Calculated properties

formula; space group; case; method; result
ZrTaMn; Imma; -3% biaxial strain in the (010) plane, other dimensions held; PET-OMAD-S (machine-learned potential); "energy relative to the unstrained cell 37.18 meV/atom; mean in-plane stress, positive in tension -13.12 GPa"
SiSn3; P3m1; -1% (0001) biaxial strain; PBE+D3(BJ); "energy relative to the unstrained cell 2.073 meV/atom; mean in-plane stress, positive in tension -1.090 GPa"
PbCdTe2; R-3m; +1% biaxial strain in the (11-20) plane; PET-OMAD-S (machine-learned potential); "energy relative to the unstrained cell 1.306 meV/atom; mean in-plane stress, positive in tension 0.671 GPa"
NiO; -; sheet, uniaxially strained in-plane by +1.2%, normal to a shortest lattice vector; PET-OMat-S (machine-learned potential); "energy relative to the unstrained cell 1.024 meV/atom; uniaxial stress, positive in tension 0.612 N/m"
Fe2O6PbZr; R3; +2% strain along the [0001] axis, no transverse cell relaxation; SevenNet-0 (machine-learned potential); "energy relative to the unstrained cell 2.446 meV/atom; uniaxial stress, positive in tension 3.139 GPa"
B4CoFeMo4; P4/m; +2% (110) biaxial strain; MACE-MPA-0 (machine-learned potential); "energy relative to the unstrained cell 13.76 meV/atom; mean in-plane stress, positive in tension 10.30 GPa"
Al5InN6; Cm; under uniaxial strain of -0.5% in the [100] direction; PET-OMAD-S (machine-learned potential); "energy relative to the unstrained cell 0.230 meV/atom; uniaxial stress, positive in tension -1.310 GPa"
HfOSe; -; sheet, biaxial strain ε∥ = +0.5%; rVV10; "energy relative to the unstrained cell 0.895 meV/atom; mean in-plane stress, positive in tension 0.718 N/m"
SrCa2F6; I4/mmm; +3% uniaxial strain along [100], other dimensions held; PET-OMAD-S (machine-learned potential); "energy relative to the unstrained cell 4.857 meV/atom; uniaxial stress, positive in tension 3.554 GPa"
chalcopyrite CuInSe2; I-42d; -0.5% (001) biaxial strain; DFT (PBEsol); "energy relative to the unstrained cell 0.251 meV/atom; mean in-plane stress, positive in tension -0.307 GPa"
MoSSe; P3m1; +0.5% biaxial strain in the (0001) plane; PET-OMat-S+D3(BJ) (machine-learned potential); "energy relative to the unstrained cell 0.676 meV/atom; mean in-plane stress, positive in tension 1.159 GPa"
TaV2MoCN3; P3m1; +2.4% biaxial strain in the (0001) plane; MACE-MPA-0 (machine-learned potential); "energy relative to the unstrained cell 19.88 meV/atom; mean in-plane stress, positive in tension 12.76 GPa"